Computed values

r²SCAN gives dissolved Fe in MoSi2 (I4/mmm) (rich limits set by the pure elements or spontaneous vacancies, ignoring other compounds) (remark: this method missed its lab check; may not be converged with the cell's size; this route is in doubt) a Mo-rich equilibrium activation enthalpy of diffusion via V_Mo, with its most stable site as the zero of energy of 10.81 eV and a Si-rich equilibrium activation enthalpy of diffusion via V_Mo, with its most stable site as the zero of energy of 8.81 eV.